Simulation summary

r²SCAN+rVV10 gives KNaGa2Br8 (R-3) a K 3p orbital occupancy per atom of 6.0, an occupied K 3p band center relative to the valence band maximum of -12.27 eV, a Ga 4s orbital occupancy per atom of 0.9, an occupied Ga 4s band center relative to the valence band maximum of -6.89 eV, a Ga 4p orbital occupancy per atom of 1.6 and a Br 4p orbital occupancy per atom of 5.4.